First-principles data

H2 adsorbed on Mo(110) with a precoverage of 12.5 NH nm⁻² (cell cross-section 1.12 nm^2) was studied in RPBE//rev-vdW-DF2 (remark: the same calculation in rev-vdW-DF2 missed its lab check on clean surfaces; it may split as it lands; it binds differently on the clean surface), where its change in adsorption energy relative to the clean surface (positive = weaker binding) equals 0.22 eV.
Ru(hfac)2(CO)2 adsorbed on Ru(0001) precovered with 15.7 Zn per nm² (1.59 nm² cell, hfac: hexafluoroacetylacetonate) was studied in rev-vdW-DF2 (remark: this method missed its lab check on clean surfaces; the clean surface was searched harder than the layer; it binds differently on the clean surface), where its change in adsorption energy relative to the clean surface (positive = weaker binding) equals 2.90 eV.
Rh(CH2CHCHCH2)Cp adsorbed on Rh(211) precovered with 7.3 CO per nm² (1.78 nm² cell) was studied in optB88-vdW//rev-vdW-DF2 (remark: the same calculation in rev-vdW-DF2 missed its lab check on clean surfaces; it binds differently on the clean surface), where its change in adsorption energy relative to the clean surface (positive = weaker binding) equals 0.60 eV.
Within optB88-vdW//rev-vdW-DF2, Co(iPr-amd)2 adsorbed on Co/Si-terminated CoSi(100) precovered with 3.8 I per nm² (1.56 nm² cell, iPr-amd: N,N'-diisopropylacetamidinate) (remark: the same calculation in rev-vdW-DF2 missed its lab check on clean surfaces; close to its periodic image, so may depend on the cell's size; the search may have missed a lower arrangement of the layer; the clean surface was searched harder than the layer; it binds differently on the clean surface) is found to have a change in adsorption energy relative to the clean surface (positive = weaker binding) of 2.03 eV.
O3* on hfac-precovered Ir(111) (1.9 hfac/nm²) (1.61 nm² cell, hfac: hexafluoroacetylacetonate) was studied in optB88-vdW//rev-vdW-DF2 (remark: the same calculation in rev-vdW-DF2 missed its lab check on clean surfaces; the layer rearranges into a higher form than its reference, and a lower one may exist; an adsorbed state may be short-lived; it may split as it lands; the clean surface was searched harder than the layer; the clean surface's cell may differ in width), where its change in adsorption energy relative to the clean surface (positive = weaker binding) equals 0.13 eV.
Within RPBE//rev-vdW-DF2, Ti(CH3)Cl3/C54-TiSi2(111) (Si termination, H precoverage 17.6 nm⁻²) (cell cross-section 1.36 nm^2) (remark: the same calculation in rev-vdW-DF2 missed its lab check on clean surfaces; the surface itself rearranges; the layer rearranges into a higher form than its reference, and a lower one may exist; it may split as it lands; an adsorbed state may be short-lived; the layer has a lower arrangement that the search missed; the search may have missed a lower arrangement of the layer; may include a further rebuilding of the surface) is found to have a change in adsorption energy relative to the clean surface (positive = weaker binding) of 1.20 eV.